1. In-Ga-O in the amorphous phase (In:Ga at. ratio 2:1), O atom (bonded to 3 In at 2.08 to 2.10 Å), non-defective cell, melt-quench realization 5: HSE06 on r²SCAN geometries (remark: such values missed their lab check; a learned potential made the glass) ¹⁷O C_Q 4.71 MHz